Computed values

compound, space group, case, lab value, method, remark, surface energy [J/m²]
Al1 N1 O4(001) surface, #4, 7.9 Å film, -, DFT (PBEsol), -, -1.1
HfZrTiN3, Imm2, "(010) surface, 4.5 Å film", -, DFT (PBE), -, 1.4
Cu2 O1(111) surface, #224, 7.3 Å film, -, DFT (PBEsol), -, 0.9
Cu1 Ga1 S2(11-20) surface, #156, 7.5 Å film, -, SevenNet-0 (machine-learned potential), -, 0.2
ordered Hf1.5Ti0.5CN(110) surface, #99, 11.4 Å film, -, PET-OMAD-S (machine-learned potential), -, 1.5
Ge3 S1 Se1 Te1(010) surface, #8, 5.9 Å film, -, DFT (LDA), doubtful: it includes the strain energy of another functional's geometry, 0.6
C1 Ge1 Si1 Sn1(11-20) surface, #160, 3.7 Å film, -, WC, doubtful: it includes the strain energy of another functional's geometry, 1.0
K1 O2 Sb1(001) surface, #15, 9.2 Å film, -, LAK, doubtful: it includes the strain energy of another functional's geometry, 0.4
ordered Ba0.5Sr0.5FI(010) surface, #11, 4.6 Å film, -, DFT (PBEsol), -, 0.3
AuZnGa, P-62m, "(10-10) surface, 12.5 Å film", -, DFT (r2SCAN), -, 0.9
FeSi-type PtAl(001) surface, -, 7.4 Å film, -, DFT (LDA), doubtful: it includes the strain energy of another functional's geometry, 1.7
Ru3Cu, P-6m2, "(11-20) surface, 4.1 Å film", -, PET-OMAD-S (machine-learned potential), -, 3.1
Ba1 Br1 P1 Yb1(11-20) surface, #160, 8.9 Å film, -, DFT (PBE), -, 0.6
In1 N1(11-20) surface, -, 7.1 Å film, -, vdW-DF-cx, doubtful: it includes the strain energy of another functional's geometry, 1.6
Ag3 Au1(0001) surface, #194, 4.8 Å film, -, DFT (PBE), -, 0.7
fcc Co(001) surface, -, 14.1 Å film, "Co (Fm-3m): mean surface energy 2.282 J/m² (high temperature, near melting point)", WC, doubtful: it includes the strain energy of another functional's geometry, 2.9
Ag1 Co1(11-20) surface, #166, 6.8 Å film, -, DFT (PBE), -, 1.1
TiIrSi2, P21/m, "(010) surface, 4.0 Å film", -, DFT (PBEsol), -, 1.7
Co1 Ir1 Ni1 Si6(100) surface, #44, 3.8 Å film, -, CHGNet 0.3.0 (machine-learned potential), -, 0.9
Al1 Ga2 Sb3(010) surface, #44, 19.5 Å film, -, RPBE, doubtful: it includes the strain energy of another functional's geometry, 0.4
Ir1 O4 Ti1(010) surface, #65, 6.5 Å film, -, SevenNet-l3i5 (machine-learned potential), -, 0.6
Al5 Cu4 Fe1(101) surface, #123, 8.6 Å film, -, DFT (PBEsol), doubtful, 1.8
Cd1 Sb1(001) surface, #61, 13.1 Å film, -, PET-OMat-S (machine-learned potential), -, 0.2
Ta2NbC2Si, I4mm, "(110) surface, 6.6 Å film", -, PET-OMat-S (machine-learned potential), -, 1.6
Ag1 Co1 Si4(11-20) surface, #166, 5.7 Å film, -, DFT (PBEsol), -, 1.2
Al2 Co1 Ir1(110) surface, #123, 6.2 Å film, -, CHGNet 0.3.0 (machine-learned potential), -, 1.2
La1 P4 Y3(100) surface, #139, 11.6 Å film, -, MACE-MPA-0 (machine-learned potential), -, 0.7
HfZr2N3, I4/mmm, "(001) surface, 20.6 Å film", -, DFT (PBE), -, 1.4
monoclinic LaTaO4(001) surface, #14, 3.8 Å film, -, DFT (LDA), -, 1.0
CdAl, R-3m, "(10-10) surface, 6.0 Å film", -, PBEsol+D3(BJ), doubtful: it includes the strain energy of another functional's geometry, 1.2
Ta(110) surface, #229, 7.0 Å film, "Ta (bcc, Im-3m): mean surface energy 2.9 J/m² (value for 0 K)", DFT (LDA), doubtful: it includes the strain energy of another functional's geometry, 2.7
Ni3Cu2, I4/mmm, "(110) surface, 7.0 Å film", -, SevenNet-l3i5 (machine-learned potential), -, 1.9